Simulation summary

Task: estimate the PBEsol result for a Zn dopant on a Ni site in Mg₂Ni₃As [R3̄m] (site fraction 1/12).
Answer: ΔE_sub 0.58 eV

Task: estimate the MACE-MPA-0 (machine-learned potential) result for a Mg dopant on a Ti site in Ti₂MoCu [P4/mmm] (site fraction 1/16).
Answer: ΔE_sub 0.86 eV

Q: What does r²SCAN+rVV10 give for a Sn dopant on an In site in LiInPb₂O₆ [R3] (site fraction 1/4)?
A: The ΔE_sub is -0.64 eV.

Task: estimate the HSE06 result for a Ta dopant on a Sc site (14-fold site) in Sc₄PtPd₂Zn [R3̄m] (site fraction 1/16) (remark: doubtful: it includes the strain energy of another functional's geometry).
Answer: ΔE_sub 2.05 eV